Crystal; Case; Method; Remark; Result
Si dangling bond backed by three C near the nitrided SiO2/4H-SiC interface on the polar faces; 0.7 Å into the 4H-SiC from interface 1, the Si face, (0001), of 4H-SiC against nitrided SiO2, total charge 0, reaction: Si• + HF → Si-F + H; HISS; "one path at one site in one model; the reactants have a lower arrangement; not checked against measurements"; energy of the reaction-path starting point relative to the neutral dangling bond and HF at infinite separation 0.16 eV
Ge DB with Ge_2O backbonding near the Al2O3/Ge(001) interface; 0.3 Å into the Ge from interface 2, the lower (001) face of Ge against Al2O3, total charge 0, reaction: Ge• + HF → Ge-F + H; HSE; "one path at one site in one model; the released atom ends up bonded, not free; the start is hardly a minimum; not checked against measurements"; energy of the reaction-path starting point relative to the neutral dangling bond and HF at infinite separation 0.21 eV
a Si dangling bond (backed by two N and one O) near the interface of Si4O5N2 on Si(001); 1.9 Å into the amorphous Si4O5N2 from interface 1, total charge 0, reaction: Si• + HF → Si-F + H; RPBE; "one path at one site in one model; the bonds that change differ from those named; the released atom ends up bonded, not free; may include a change elsewhere in the stack; not checked against measurements"; "energy of the reaction-path starting point relative to the neutral dangling bond and HF at infinite separation -0.11 eV; TS energy referenced to the separated reactants, neutral dangling bond and gas-phase HF 0.96 eV; reaction energy referenced to isolated reactants, with the products fully separated -0.32 eV"
a Ga dangling bond (backed by two As and one O) near the interface of Al2O3 on Ga-terminated GaAs(001); 0.5 Å into the GaAs from interface 2, the lower cation-terminated (001) face of GaAs against Al2O3, total charge 0, reaction: Ga• + HF → Ga-F + H; RPBE; "one path at one site in one model; the released atom ends up bonded, not free; not checked against measurements"; "energy of the reaction-path starting point relative to the neutral dangling bond and HF at infinite separation 0.64 eV; TS energy referenced to the separated reactants, neutral dangling bond and gas-phase HF 0.73 eV; reaction energy referenced to isolated reactants, with the products fully separated 0.87 eV"
dangling bond of Ge3≡Ge• type near the Ge(001)/GeO2 interface; 0.9 Å into the Ge from interface 1, total charge 0, reaction: Ge• + HF → Ge-F + H; r²SCAN; "one path at one site in one model; may include a change elsewhere in the stack; not checked against measurements"; "energy of the reaction-path starting point relative to the neutral dangling bond and HF at infinite separation -0.32 eV; reaction energy referenced to isolated reactants, with the products fully separated 1.58 eV"
an As dangling bond (backed by one As, one Ga and one In) near the interface of Al2O3 on As-terminated In0.5Ga0.5As(001); 1.4 Å into the In0.5Ga0.5As from interface 2, the lower As-terminated (001) face of In0.5Ga0.5As against Al2O3, total charge 0, reaction: among the atoms of As• + HF, a step that breaks As-H and forms As-H; r²SCAN; "one path at one site in one model; not checked against measurements"; "energy of the reaction-path starting point relative to the neutral dangling bond and HF at infinite separation -1.50 eV; reaction energy referenced to isolated reactants, with the products fully separated 1.91 eV"
Si DB with Si_2O backbonding near the Al2O3/Si(001) interface; 0.6 Å into the Si from interface 1, the upper (001) face of Si against Al2O3, total charge 0, reaction: Si• + HF → Si-F + H; r²SCAN+rVV10; "one path at one site in one model; the released atom ends up bonded, not free; not checked against measurements"; "energy of the reaction-path starting point relative to the neutral dangling bond and HF at infinite separation -0.79 eV; formation energy of the final state from the neutral dangling bond and gas-phase HF -1.02 eV; reaction energy referenced to isolated reactants, with the products fully separated 0.02 eV"
near-interface Ga dangling bond with three N back-bonds at Al2SiO5/GaN(0001); 0.9 Å into the GaN from interface 1, the Ga face, (0001), of GaN against Al2SiO5, total charge 0, reaction: Ga• + HF → Ga-F + H; RPBE; "one path at one site in one model; the start is hardly a minimum; not checked against measurements"; energy of the reaction-path starting point relative to the neutral dangling bond and HF at infinite separation 2.00 eV
a Si dangling bond (backed by three N) near the interface of Si3N4 on the polar faces of GaN; 5.1 Å into the amorphous Si3N4 from interface 2, the N face, (000-1), of GaN against Si3N4, total charge 0, reaction: Si• + HF → Si-F + H; HISS; "one path at one site in one model; the start was held apart, and is no minimum; the path dips below its start; not checked against measurements"; energy of the reaction-path starting point relative to the neutral dangling bond and HF at infinite separation -0.15 eV
undercoordinated Si atom with three Si neighbours near the interface of a HfO2/SiO2 stack on Si(001); 0.6 Å into the Si from interface 4, the lower (001) face of Si against SiO2, total charge 0, reaction: Si• + HF → Si-F + H; r²SCAN+rVV10; "one path at one site in one model; the released atom ends up bonded, not free; the reactants have a lower arrangement; not checked against measurements"; energy of the reaction-path starting point relative to the neutral dangling bond and HF at infinite separation -0.38 eV
near-interface Ga dangling bond with three N back-bonds at SiO2 on both polar faces of Al0.25Ga0.75N; 0.6 Å into the Al0.25Ga0.75N from interface 1, the metal face, (0001), of Al0.25Ga0.75N against SiO2, total charge 0, reaction: among the atoms of Ga• + HF, a step that breaks O-H and forms O-H; RPBE; "one path at one site in one model; the reactants have a lower arrangement; not checked against measurements"; energy of the reaction-path starting point relative to the neutral dangling bond and HF at infinite separation -0.20 eV
dangling bond of Si3≡Si• type near the Si(001)/Si2N2O interface; 1.0 Å into the Si from interface 2, total charge 0, reaction: Si• + HF → Si-F + H; r²SCAN+rVV10; "one path at one site in one model; the released atom ends up bonded, not free; not checked against measurements"; "energy of the reaction-path starting point relative to the neutral dangling bond and HF at infinite separation 0.14 eV; formation energy of the final state from the neutral dangling bond and gas-phase HF -0.44 eV; reaction energy referenced to isolated reactants, with the products fully separated 0.41 eV"
Si dangling bond (backed by two O and one Ge) near the interface of SiO2 on Ge(001); 1.1 Å into the amorphous SiO2 from interface 2, total charge 0, reaction: Si• + HF → Si-F + H; HISS; "one path at one site in one model; the released atom ends up bonded, not free; not checked against measurements"; "energy of the reaction-path starting point relative to the neutral dangling bond and HF at infinite separation -0.18 eV; TS energy referenced to the separated reactants, neutral dangling bond and gas-phase HF 0.11 eV; reaction energy referenced to isolated reactants, with the products fully separated -0.65 eV"
SiO2 on Si(110); Si dangling bond (backed by three Si, a centre of the Pb family) near the interface, 0.7 Å into the Si from interface 2, total charge 0, reaction: Si• + HF → Si-F + H; r²SCAN; "one path at one site in one model; the released atom ends up bonded, not free; an end point may not be fully relaxed; the path dips below its start; not checked against measurements"; energy of the reaction-path starting point relative to the neutral dangling bond and HF at infinite separation 0.27 eV
SiO2/Si0.75Ge0.25(001) interface with the Si0.75Ge0.25 strained to Si; Si dangling bond (backed by two Si and one Ge, a centre of the Pb family) near the interface, 0.9 Å into the Si0.75Ge0.25 from interface 1, total charge 0, reaction: Si• + HF → Si-F + H; HISS; "one path at one site in one model; the released atom ends up bonded, not free; not checked against measurements"; "energy of the reaction-path starting point relative to the neutral dangling bond and HF at infinite separation -0.24 eV; TS energy referenced to the separated reactants, neutral dangling bond and gas-phase HF 1.43 eV; reaction energy referenced to isolated reactants, with the products fully separated 0.21 eV"
interfacial Ge dangling bond (Si₂Ge back-bonds) at SiO2 on unstrained Si0.25Ge0.75(001); 1.4 Å into the Si0.25Ge0.75 from interface 1, total charge 0, reaction: Ge• + HF → Ge-F + H; HSE; "one path at one site in one model; the released atom ends up bonded, not free; not checked against measurements"; "energy of the reaction-path starting point relative to the neutral dangling bond and HF at infinite separation -0.11 eV; TS energy referenced to the separated reactants, neutral dangling bond and gas-phase HF 1.61 eV; formation energy of the final state from the neutral dangling bond and gas-phase HF 0.33 eV; reaction energy referenced to isolated reactants, with the products fully separated 1.39 eV"
near-interface Ga dangling bond with three N back-bonds at Al2O3/Al0.25Ga0.75N(0001); 0.9 Å into the Al0.25Ga0.75N from interface 1, the Ga face, (0001), of Al0.25Ga0.75N against Al2O3, total charge 0, reaction: Ga• + HF → Ga-F + H; LC-ωPBE; "one path at one site in one model; the released atom ends up bonded, not free; the reactants have a lower arrangement; not checked against measurements"; energy of the reaction-path starting point relative to the neutral dangling bond and HF at infinite separation 0.47 eV